When substitutional Cu on the Ni site in amorphous Ni55W45 (mean over sites) is calculated with PBEsol on r2SCAN geometries (remark: the same calculation in r2SCAN missed its lab check; a learned potential made the glass; only 1 site gave a value; sites were chosen for an easy hop of the host's atom), the activation energy of the vacancy hop relative to that of Ni itself (difference in barriers minus vacancy binding) is 0.07 eV.

We ran PBEsol on r2SCAN geometries on Mo on Ni's site in amorphous Ni50Ta50 (mean over sites) (remark: the same calculation in r2SCAN missed its lab check; a learned potential made the glass; only 1 site gave a value; sites were chosen for an easy hop of the host's atom) and found that its activation energy of the vacancy hop relative to that of Ni itself (difference in barriers minus vacancy binding) is -0.06 eV.

When substitutional Rh on the Ni site in amorphous Ni60Nb40 (mean over sites) is calculated with RPBE on r2SCAN geometries (remark: the same calculation in r2SCAN missed its lab check; a learned potential made the glass; only 2 sites gave a value; sites were chosen for an easy hop of the host's atom), the activation energy of the vacancy hop relative to that of Ni itself (difference in barriers minus vacancy binding) is -0.13 eV.

We ran DFT (r2SCAN) on substitutional Mo on the Ni site in amorphous Ni50Zr50 (mean over sites) (remark: this method missed its lab check; a learned potential made the glass; only 1 site gave a value; sites were chosen for an easy hop of the host's atom) and found that its activation energy of the vacancy hop relative to that of Ni itself (difference in barriers minus vacancy binding) is 0.08 eV.

We ran DFT (r2SCAN) on substitutional Sb on the Ni site in amorphous Zr61Ni39 (mean over sites) (remark: this method missed its lab check; a learned potential made the glass; some hops differ from the host atom's; some hops end in hardly any well; only 2 sites gave a value; sites were chosen for an easy hop of the host's atom) and found that its activation energy of the vacancy hop relative to that of Ni itself (difference in barriers minus vacancy binding) is -0.17 eV.

When Rh on Ni's site in amorphous Ni55W45 (mean over sites) is calculated with RPBE on r2SCAN geometries (remark: the same calculation in r2SCAN missed its lab check; a learned potential made the glass; some hops end in hardly any well; sites were chosen for an easy hop of the host's atom), the activation energy of the vacancy hop relative to that of Ni itself (difference in barriers minus vacancy binding) is -0.09 eV.